DFT results

Q: What does HSE06 give for a (010)-oriented film of WIrRh (roughly 9 angstroms thick, using the ordered phase's crystallographic axes, outermost iridium atoms replaced by nickel)?
A: The vacuum work function is 4.7 eV.

Q: What does PBEsol give for substitutional Pb on the Ga site (PbGa) in MnCu<sub>2</sub>Ga [No. 123] (1-in-8 replacement)?
A: The average DOS within approximately ±0.4 eV of the Fermi level is 0.430 states/eV per atom, the total magnetization of the cell is 0.081 μ_B and the max. atomic spin moment m<sub>s</sub> is 2.906 μ_B.

Q: What does HSE06 give for KRuO<sub>3</sub>(10-11) surface [No. 166] (4.5 Å slab)?
A: The vacuum work function is 3.2 eV.

Task: estimate the PET-OMAD-S (machine-learned potential) result for TiCuB [Cmcm].
Answer: lowest ω<sub>opt</sub>(Γ) (< 0 if imaginary) 174.6 cm^-1

Q: What does PBEsol give for Cd substituting for In (site 1 of 2) in InAlP2 [Aem2] (1 in 8) (remark: doubtful)?
A: The substitutional energy is 1.0 eV.

Task: estimate the r2SCAN+SOC result for substitutional Hg on the Zn site (HgZn) in BaCaZnS<sub>3</sub> [No. 63] (1-in-6 replacement).
Answer: substitutional energy 1.5 eV

Task: estimate the HSE06 result for ordered In<sub>0.25</sub>Ga<sub>0.75</sub>As<sub>0.125</sub>P<sub>0.125</sub>Sb<sub>0.75</sub> [No. 44].
Answer: calculated bandgap energy 0.6 eV

Task: estimate the LDA result for the (100) surface of HfPd4In3 [I4/mmm] (11.6 Å film) (remark: doubtful: it includes the strain energy of another functional's geometry).
Answer: surface energy per unit area 1.4 J/m^2

Task: estimate the r2SCAN result for substitutional Ta on the Nb site (TaNb) in NbRuCu [No. 107] (1-in-9 replacement).
Answer: substitutional energy -0.2 eV

Task: estimate the HSE06+D3(BJ) result for Hf2Ti2SnS10 [C2/m].
Answer: calculated minimum vertical band gap 1.518 eV and hole conductivity effective mass (directional harmonic mean) 0.752 mₑ

Q: What does HSE06 give for SrRh<sub>2</sub>(10-10) surface [No. 194] (4.7 Å slab)?
A: The average DOS within approximately ±0.2 eV of the Fermi level is 0.573 states/eV per atom.

Task: estimate the LDA result for Hf substituting for Zr (8-fold site) in Zr5Ge3N [P63/mcm] (10% Hf).
Answer: average DOS within approximately ±0.4 eV of the Fermi level 0.470 states/eV per atom

Q: What does r2SCAN give for a (11-20)-oriented film of Pt<sub>7</sub>Ni<sub>2</sub> (film thickness ~7 Å, {211}-oriented with respect to the parent cubic axes, Pd in place of the outermost Pt)?
A: The average DOS within approximately ±0.2 eV of the Fermi level is 1.000 states/eV per atom, the spin polarisation in the vicinity of the Fermi level is -32.65 % and the max. atomic spin moment m<sub>s</sub> is 1.289 μ_B.

Task: estimate the LDA result for a neutral N vacancy (site 1 of 2) in Ga6N2P3As [P3m1] (36-atom cell, from the pure elements) (remark: doubtful: it includes the strain energy of another functional's geometry).
Answer: ΔE<sub>f</sub> 1.6 eV

Task: estimate the PBEsol result for YCu<sub>4</sub>Al<sub>2</sub> [No. 139].
Answer: C<sub>33</sub> 240.2 GPa, C<sub>44</sub> 50.61 GPa, Hill-averaged Poisson ratio 0.295, longitudinal sound speed in the polycrystalline material 5.512 km s⁻¹, polycrystalline shear wave velocity 2.973 km s⁻¹ and θ<sub>D</sub> from the mean sound velocity 405.1 K

Task: estimate the HSE06 result for Pt<sub>2</sub>Ni(100) surface [No. 139] (4.1 Å slab).
Answer: calculated bandgap energy 0.0 eV